{"formula": "gas-phase protonolysis TS for In(CH3)3 + HBr → In(CH3)2Br + CH4", "case": "on the singlet surface", "xc": "ωB97X-D3(BJ)", "distance between the In and C atoms of the bond being broken [angstrom]": 2.27, "Mayer bond order of the scissile indium–carbon bond": 0.74, "distance between the H and Br atoms of the bond being broken [angstrom]": 1.56, "Mayer bond order of the scissile hydrogen–bromine bond": 0.67, "In-Br distance (forming bond) [angstrom]": 2.91, "Mayer bond order (MBO) of the In–Br bond being formed": 0.30}